Within HSE12, Rb2Se5(010) surface (C2/m, monoclinic) (12.7 Å thick) is found to have a calculated band gap Eg of 1.88 eV.
Within r²SCAN+D3(BJ), the (110) surface of CaSc4Ga5 (P4/mmm) (7.1 Å film) is found to have a γ_surf of 1.32 J m⁻².
A Vac_Ga[0] center (13-fold site) in BaRhPd2Ga4 (R-3m, rhombohedral) (periodic cell with 32 atoms) was studied in DFT (r2SCAN), where its electronic DOS in a window of about ±0.4 eV centered on the Fermi energy equals 0.424 states/eV per atom.
ZrNbMo (Imma) was studied in AM05, where its electronic DOS in a window of about ±0.4 eV centered on the Fermi energy equals 1.054 states/eV per atom.
An As_Ge center in Y5Ge3C (P63/mcm, hexagonal) (1 in every 12 substituted) was studied in DFT (LDA) (remark: doubtful: it includes the strain energy of another functional's geometry), where its ΔE_sub equals -1.30 eV.
Pd5AuIn6(001) surface (P2/m, monoclinic) (14.0 Å thick) was studied in DFT-PBEsol, where its average nearest-neighbor distance equals 2.769 Å, its film thickness t from the outermost nuclear positions equals 11.99 Å and its shortest interatomic distance equals 2.699 Å.
Within DFT (r2SCAN), Ba4GaO(110) surface (Pmn21, orthorhombic) (12.4 Å thick) is found to have an average nearest-neighbor distance of 2.686 Å, a film thickness t from the outermost nuclear positions of 11.49 Å and a shortest interatomic distance of 2.393 Å.
Within DFT-PBEsol, Ca2ZnO3 (Cmc21, orthorhombic) is found to have a ΔHf of -2.43 eV per atom.